According to PBE0-D3(BJ)//ωB97X-D3(BJ), the gas-phase abstraction Nb((CH3)3CN)(N(CH3)2)3 + OH → Nb((CH3)3CN)(CH3NCH2)(N(CH3)2)2 + H2O (remark: the same calculation in ωB97M-V missed its lab check on transition metals' reaction enthalpies) has a heat of reaction ΔH at 298 K of -121.4 kJ/mol. At the DFT (r2SCAN) level, an unsupported 1.12-nm-thick nanosheet with (111) faces, made of cubic ruthenium aluminide [Pm-3m, #221] (13 atomic layers, Al-terminated on both sides, ordered O adlayer of 6.5 atoms/nm² on the top surface) shows a N(EF) per atom of the conductor of 0.847 states/(eV atom).